DFT results

LaYAl₂O₆ (space group R32) by r2SCAN (remark: doubtful) -> harmonic average of the effective mass of holes over crystal directions 1.024 m_0
LaInN₂ (space group P4/mmm) by MACE-MPA-0 (machine-learned potential) -> volume per atom 16.2 Å³/atom
GeZrTa₂O₈ (space group P-4m2) by MACE-MPA-0 (machine-learned potential) (remark: without LO-TO splitting) -> highest optical phonon frequency at Γ 652 cm⁻¹
cubic SrZrO3 (space group Pm-3m), +1% biaxial strain in the (111) plane by WC -> theoretical minimum direct band gap 3.403 eV
VMoTe2 (space group P-3m1) by PBEsol (remark: doubtful) -> mean density of states in a window of roughly ±0.2 eV centred on EF 0.601 states/eV per atom, average electron speed at the Fermi level 2.790 10⁵ m/s, spin polarisation in the vicinity of the Fermi level 81.75 %, maximum local spin moment 1.487 μ_B
SnPbSTe (space group R3m) by PBE (remark: doubtful: the gap is so narrow that the bands may be crossed or inverted) -> theoretical energy band gap 0.10 eV
CaCdHg₆S₈ (space group P-42m) by r2SCAN -> density ρ 6.278 g/cm³, avg. NN distance rNN 2.574 Å, a-axis length 5.971 Å, c-axis lattice parameter 11.96 Å, mean Hg-site bond distance (CN = 4) 2.575 Å
LiSbS₃ (space group R3c) by PET-OMAD-S+D3(BJ) (machine-learned potential) -> lowest Γ-point phonon frequency excluding acoustic modes (imaginary reported as negative) 101.8 cm⁻¹
GeZrTi₂O₈ (space group I-4m2), at the lattice parameters of HfZrTi₂O₈ by PBE -> avg. NN distance rNN 1.866 Å, mean Ge-site bond distance (CN = 8) 2.249 Å
Hf₂PdH₂ (space group I4/mmm) by revTPSS -> mean density of states in a window of roughly ±0.2 eV centred on EF 0.669 states/eV per atom
In3Cu5O4 (space group Cm), -3% biaxial strain in the (010) plane by PBEsol -> strain energy 7.031 meV per atom, mean in-plane stress σ∥ (positive = tensile) -2.306 GPa
FeCoB₂ (space group I-4m2), under uniaxial strain of +1% in the [100] direction, other dimensions fixed by PBEsol -> avg. NN distance rNN 1.946 Å, shortest bond length from B to its first coordination sphere 1.796 Å, d_max from B to its first coordination shell 1.804 Å